Calculated properties

We ran DFT (r2SCAN) on a Zn atom (bonded to 3 O; to 4 O without the defect; 1.86 Å from the defect) at an O vacancy (charge +2; the missing O was bonded to 4 Zn; nearest metals Zn at 1.6 Å, Zn at 1.9 Å, Zn at 2.2 Å, Zn at 2.5 Å and Zn at 3.1 Å) in amorphous Ga-Zn oxide (Ga:Zn = 1:5) (remark: not checked against measurements; a learned potential made the glass; includes a lasting rearrangement of the glass; without the cell's charged background, about 0.2 eV higher per unit of positive charge; with the core hole its sign may differ) and found that its initial-state chemical shift of the Zn 1s binding energy from its mean in the defect-free film is 0.35 eV and its change in the atom's initial-state Zn 1s binding energy on introducing the defect is 0.22 eV.